DFT results

When HgMg<sub>3</sub>S<sub>3</sub>Te (#8) is calculated with PBEsol, the average Mg-site bond length (4 nearest neighbors) is 2.528 Å.

We ran PBEsol on Mg5S4Se (Cm) and found that its average Mg-site bond length (4 nearest neighbors) is 2.471 Å.